Simulation summary

| Compound | Space group | Case | Method | Remark | Isotropic ¹⁷⁷Hf hyperfine coupling a [MHz] | Axial ¹⁷⁷Hf hyperfine coupling b (A∥ = a + 2b) [MHz] |
|---|---|---|---|---|---|---|
| HfO2 | Pca21 | interstitial H next to interstitial O, charge 0, spin 1/2, about C1 symmetry, nucleus: Hf with 7 O at 2.02 to 2.24 Å, 2.08 Å from the atom with the most spin | r2SCAN on HSE06 geometries | this charge is never the stable one; the electron may be partly the host's own; the isotropic part lacks core polarization | -21.6 | -0.56 |